- Si vacancy with added 4 H near the interface of pseudomorphic Si0.75Ge0.25 on Si(001), distance from interface 1 into the Si0.75Ge0.25: 3.4 Å: HISS (remark: one site in one model; shallow levels aren't counted) stable charge across the gap of Si0.75Ge0.25 0.00 e
- regular Si-Si bond + 2 H, near the SiO2/Si0.75Ge0.25(001) interface (Si0.75Ge0.25 strained to Si), distance from interface 1 into the Si0.75Ge0.25: 1.6 Å: HISS (remark: one site in one model; shallow levels aren't counted; includes a wider rearrangement of the stack; its depth differs with its charge) stable charge across the gap of Si0.75Ge0.25 0.00 e